crystal	symmetry	system	method	remark	result
VZr2N3	#164	-	LAK	doubtful	density of states within about 0.2 eV of the Fermi level 0.505 states/eV per atom
PdNiGeSi	#26	-2.4% axial strain in the [100] direction	GGA-PBE	-	density of states within about 0.2 eV of the Fermi level 0.262 states/eV per atom
ordered NiS0.5Te0.5	#160	ε_biax = -3.6% in the (0001) plane	r2SCAN+rVV10	-	density of states within about 0.2 eV of the Fermi level 0.510 states/eV per atom; mean Fermi velocity 5.957 10⁵ m/s
eta-Hf3N2	#166	ε_biax = +2% in the (0001) plane	r²SCAN	-	density of states within about 0.2 eV of the Fermi level 0.247 states/eV per atom; energy relative to the unstrained cell 15.04 meV/atom; mean in-plane stress, positive in tension 8.610 GPa